DFT results

When CrPtS4 (space group P2/m) (+3% biaxial strain in the (100) plane, other dimensions held) is calculated with vdW-DF-cx, the density of electronic states g(E) within roughly 0.2 eV on either side of the Fermi level is 0.445 states/eV per atom, the spin polarization near EF is 36.35 % and the max. atomic spin moment ms is 2.807 μ_B. When BiInAg (space group No. 44) (ε = +2% along [010], all other strain components zero) is calculated with PBE+D3(BJ), the density of electronic states g(E) within roughly 0.2 eV on either side of the Fermi level is 0.433 states/eV per atom, the average Fermi velocity is 9.149 10⁵ m/s and the uniaxial normal stress (compression negative) is 1.311 GPa. We ran LDA on Zr2SeTe3 (space group No. 156) (fixed Mo2SeTe3 cell) and found that its density of electronic states g(E) within roughly 0.2 eV on either side of the Fermi level is 0.906 states/eV per atom. We ran PBE+rVV10L on a nanosheet of Ga2FeS4 (ε_biax = +2.25% in plane) and found that its density of electronic states g(E) within roughly 0.2 eV on either side of the Fermi level is 0.549 states/eV per atom, its spin polarization near EF is -65.11 % and its max. atomic spin moment ms is 3.368 μ_B. We ran revPBE on VLiO2 (space group No. 166) (uniaxially strained by -2% along [0001]) and found that its density of electronic states g(E) within roughly 0.2 eV on either side of the Fermi level is 0.524 states/eV per atom and its average Fermi velocity is 2.832 10⁵ m/s. We ran PBE on TaSiC2 (space group No. 186) and found that its density of electronic states g(E) within roughly 0.2 eV on either side of the Fermi level is 0.357 states/eV per atom. We ran WC on Al2Ru4NbTi (space group No. 123) (+2% (001) biaxial strain, out-of-plane dimension fixed) and found that its density of electronic states g(E) within roughly 0.2 eV on either side of the Fermi level is 0.660 states/eV per atom. We ran LDA on rocksalt GeC and found that its density of electronic states g(E) within roughly 0.2 eV on either side of the Fermi level is 0.424 states/eV per atom and its average Fermi velocity is 6.944 10⁵ m/s. When WRuO5 (space group No. 38) is calculated with PBEsol, the density of electronic states g(E) within roughly 0.2 eV on either side of the Fermi level is 0.245 states/eV per atom. We ran PBE on NbTa2TiC4 (space group No. 65) (+4.5% [100]/[001] shear strain) and found that its density of electronic states g(E) within roughly 0.2 eV on either side of the Fermi level is 0.339 states/eV per atom. When NiPdSi (space group No. 189) is calculated with PBE, the density of electronic states g(E) within roughly 0.2 eV on either side of the Fermi level is 0.246 states/eV per atom. We ran PBE on In3Mg5 (space group No. 156) (fixed Cd5In3 cell) and found that its density of electronic states g(E) within roughly 0.2 eV on either side of the Fermi level is 0.436 states/eV per atom.